Calculated properties

proton-ordered ice Ic (H₂O)
functional: r²SCAN
calculated E_gap: 6.19 eV
lab value: H2O (ice, P63/mmc): optical gap 7.4 eV (ultraviolet absorption edge)

SnGeTe2 [P21/m]
functional: r2SCAN+rVV10
static dielectric constant: 30.4

K4HgC16 [P-3m1]
functional: PBEsol
net spin moment: 0.00 μB/atom

Li₈Hg [P3̄1m, #162]
functional: r²SCAN
volumetric mass density: 2.51 g/cm^3
decomposition energy ΔEd (compound minus competing phases): 4 meV per atom
cohesive energy (E_coh): 1.58 eV atom⁻¹
density of states at the Fermi energy: 0.39 per eV per atom

ThPd2 [I4/mmm]
functional: r²SCAN
room-temperature resistivity: 8.9 uOhm cm

MgZrN₂ [I4₁/amd, #141]
functional: r2SCAN+rVV10
V/N: 11.4 Å^3/atom

ScOs2Si2 [I4/mmm]
functional: r2SCAN+rVV10
volumetric mass density: 10.15 g/cm^3
decomposition energy ΔEd (compound minus competing phases): 39 meV per atom
cohesive energy (E_coh): 6.85 eV atom⁻¹
density of states at the Fermi energy: 0.57 per eV per atom

NbSiP [P4/nmm, #129]
functional: r²SCAN
spectral bandwidth of optical hyperbolicity: 0.00 eV
CIELAB chroma: 4
lightness in CIE L*a*b* colour space: 75
colour coordinate a*: 2
b* color value (+ yellow, − blue): -3
lowest of the three principal plasma energies: 2.63 eV

Na₂LiAuSe₂ [Ibam, #72]
functional: an independent-particle absorption spectrum (r2SCAN, shifted to HSE06's gap)
remark: by direct transitions alone, 0.60 eV above the indirect gap
threshold energy hν for an absorption coefficient of 1 per micron: 3.65 eV

AuSiP [R3m, #160]
functional: r2SCAN+rVV10 with independent particles and HSE06's gap, at long wavelengths
Δn(ω→0) in the IPA: 0.076
long-wavelength refractive index (IPA): 3.46

LaY₃ [Cmcm, #63]
functional: PBEsol
formation enthalpy: 0.10 eV atom⁻¹

CsBaIrH₆ [P6₃mc, #186]
functional: r²SCAN
net spin moment: 0.00 μB/atom